Simulation summary

Calculations on the $\mathrm{Li_{Ga}}$ defect in wurtzite gallium mononitride (charge +1, spin 3/2, about Cs symmetry, nucleus: Ga with 4 N at 1.93 to 1.95 Å, 1.95 Å from the atom with the most spin, mean of 2 alike) with PBEsol on HSE06 geometries (remark: a lower, rearranged state exists; the ground state is unsure) yield a quadrupole coupling eQVzz/h of ⁶⁹Ga of 8.91 MHz and a net spin on the atom (in its Voronoi cell) of 0.000 electrons.